compound	system	theory	remark	result
bare diamond(100), with symmetric dimers (2×1)	C atom (in C8H23HfN4; bonded to 2 H and N, and to C of the surface) of reacted Hf(NMe2)4 (split into C8H23HfN4 (on C) and H (on C)), coverage 0.99 per nm²	HSE06 ΔSCF on r2SCAN+rVV10 geometries	not checked against measurements; other products may be lower	C 1s CLS referenced to C bonded to 3 H and N in free Hf(NMe2)4, average of 8 like atoms 0.28 eV
Ru(0001) surface with a 1/4 ML p(2×2) oxygen adlayer in hcp hollow sites	C atom (bonded to 3 H and N; C-N 1.46 Å) of intact adsorbed Hf(NEtMe)4, coverage 0.57 × 10¹⁴ cm⁻²	PBEsol ΔSCF on r2SCAN+rVV10 geometries	not checked against measurements; the hole is probably overscreened in this small cell; a charge-transfer final state, so the main line may lie higher	core-level C 1s binding-energy shift (relative to C bonded to 3 H and N in gaseous Hf(NEtMe)4, a mean over 4 such atoms, after adding the adsorbate-free surface's work function) 0.79 eV
hydroxylated monoclinic ZrO<sub>2</sub> (-111) facet with 4.5 μ-OH groups per nm²	C atom (in C6H4N3; bonded to H and 2 C; one of 4 alike) of reacted benzotriazole (split into C6H4N3 (on Zr) and H (on O)), coverage 0.75 × 10¹⁴ cm⁻²	HSE06 ΔSCF on r2SCAN+rVV10 geometries	not checked against measurements; other products may be lower	core-level C 1s binding-energy shift (relative to C bonded to H and 2 C in gaseous benzotriazole, a mean over 4 such atoms) -0.95 eV
clean p(2×2)-reconstructed Si<sub>0.5</sub>Ge<sub>0.5</sub>(100) surface with asymmetric dimers	C atom (bonded to 3 H and C; one of 2 alike) of intact adsorbed Ru(EtCp)2, coverage 0.82 × 10¹⁴ cm⁻²	PBEsol ΔSCF on r2SCAN+rVV10 geometries	not checked against measurements; one random arrangement of the alloy; partly dissociated, with a bond stretched by over 18%	core-level C 1s binding-energy shift (relative to C bonded to 3 H and C in gaseous Ru(EtCp)2) -0.42 eV